DFT results

* Zr$_{2}$PtS$_{6}$ in P$\bar{3}$m1, vanadium-for-Pt substitution, 1 of 4 replaced: r2SCAN (remark: doubtful: it includes the strain energy of another functional's geometry) ΔE$_{sub}$ -0.7 eV
* aluminium diboride in P6/mmm, O-for-B substitution, 1 of 36 replaced: r2SCAN (remark: doubtful) ΔE$_{sub}$ -0.3 eV
* SrAgO$_{2}$ in C2/m, Pt-for-Ag substitution (10-fold site), 1 of 6 replaced: optB88-vdW (remark: doubtful: it includes the strain energy of another functional's geometry) ΔE$_{sub}$ -0.7 eV
* AgCuIn$_{4}$ in Cccm, Li-for-Cu substitution, 1 of 6 replaced: PET-OMat-S (machine-learned potential) ΔE$_{sub}$ -0.7 eV
* gadolinium titanate pyrochlore, Sr-for-Gd substitution, 1 of 8 replaced: r2SCAN ΔE$_{sub}$ 3.9 eV
* Ti$_{3}$SiCN in P$\bar{3}$m1, O-for-C substitution, 1 of 8 replaced: r2SCAN (remark: doubtful) ΔE$_{sub}$ -3.5 eV
* Ag2Cu in P-3m1, Ni substituting for Ag (site 2 of 3), 1 in 24: HSE06 ΔE$_{sub}$ 0.9 eV
* Cu2InAlSe4 in I-42m, Cd substituting for In, 1 in 4: HSE06 (remark: doubtful: it includes the strain energy of another functional's geometry) ΔE$_{sub}$ 0.9 eV
* CaTi$_{2}$O$_{4}$ in Cmcm, Y-for-Ca substitution, 1 of 6 replaced: r2SCAN ΔE$_{sub}$ 0.0 eV
* Zr$_{10}$Si$_{7}$ in P$\bar{3}$1m, Sn-for-Si substitution (6-fold site), 1 of 21 replaced: optB86b-vdW (remark: doubtful: it includes the strain energy of another functional's geometry) ΔE$_{sub}$ 1.9 eV
* FeCo$_{5}$ in P$\bar{6}$2m, Mn-for-Fe substitution, 1 of 6 replaced: PET-OMat-S (machine-learned potential) ΔE$_{sub}$ 0.2 eV
* LaCuO$_{3}$ in R$\bar{3}$c, Al-for-Cu substitution, 1 of 8 replaced: PBEsol (remark: doubtful) ΔE$_{sub}$ -5.8 eV
* B$_{3}$P$_{2}$Sb in Imm2, Ge-for-B substitution (next to 3 P and 1 Sb), 1 of 27 replaced: PET-MAD-S 1.6+D3(BJ) (machine-learned potential) ΔE$_{sub}$ 1.4 eV
* HfSnS3Se in P-1, As substituting for S (site 1 of 3), 1 in 12: BEEF-vdW (remark: doubtful: it includes the strain energy of another functional's geometry) ΔE$_{sub}$ 1.9 eV
* Ti$_{2}$Sn in P6$_{3}$/mmc, Bi-for-Ti substitution (11-fold site), 1 of 24 replaced: optB86b-vdW (remark: doubtful: it includes the strain energy of another functional's geometry) ΔE$_{sub}$ 2.9 eV
* CaCu$_{2}$Sb$_{2}$O$_{4}$Se$_{2}$ in C2/m, Bi-for-Sb substitution, 1 of 8 replaced: PET-MAD-S 1.6 (machine-learned potential) (remark: doubtful: it includes the strain energy of another functional's geometry) ΔE$_{sub}$ 0.2 eV